Cs$_{2}$CdSe$_{2}$ [Ibam] was studied in GGA-PBEsol, where its CBM effective mass equals 0.25 m_e.

Within GGA-PBEsol, LaHf2Zn3In6 [C2/m] is found to have a DOS within ~0.4 eV of E$_{F}$ of 0.360 states/eV per atom.

Within HSE, CdZn5O6 [C222] is found to have a calculated E$_{g}$ (direct) of 2.035 eV.

ordered Sr$_{0.75}$Ba$_{0.25}$S [Pm$\bar{3}$m] was studied in r²SCAN, where its static ε$_{r}$ equals 11.9.